First-principles data

* isolated TiO₂(101) slab of 4 cation layers cleaved from bulk anatase (I41/amd), cell: 2×1, cell area: 39 Å², H₂O uptake: 5 per face per cell: one-shot HSE06 on r2SCAN+rVV10 orbitals and geometries (remark: not checked against measurements; some molecules are loosely bound and turn easily; sensitive to the arrangement of H) change in ionisation energy from the bare film (from the bulk band edge, mean of both faces) -0.79 eV
* polar o-phase (Pca21) ZrO₂ (101) film with 8 layers of metal ions and vacuum on both sides, polar axis along c, 4 H₂O adsorbed on each surface per 37 Å² cell: one-shot HSE06 on r2SCAN+rVV10 orbitals and geometries (remark: not checked against measurements; it may have no barrier to the lower form; some molecules are loosely bound and turn easily; sensitive to the arrangement of H; only metastable) change in ionisation energy from the bare film (from the bulk band edge, mean of both faces) -0.71 eV
* polar o-phase (Pca21) Hf₀.₅Zr₀.₅O₂ (100) film with 6 layers of metal ions and vacuum on both sides, polar axis [001], Hf planes alternating with Zr planes, NH-for-O substitution at a coverage of 1 per 26 Å² on each surface: one-shot HSE06 on r2SCAN+rVV10 orbitals and geometries (remark: not checked against measurements; sensitive to the arrangement of H) change in ionisation energy from the bare film (from the bulk band edge, mean of both faces) -1.06 eV
* polar o-phase (Pca21) HfO₂ (010) film with 6 layers of metal ions and vacuum on both sides, polar axis along c, 1 HCl adsorbed on each surface per 26 Å² cell: one-shot HSE06 on r2SCAN+rVV10 orbitals and geometries (remark: not checked against measurements; sensitive to the arrangement of H) change in ionisation energy from the bare film (from the bulk band edge, mean of both faces) 0.67 eV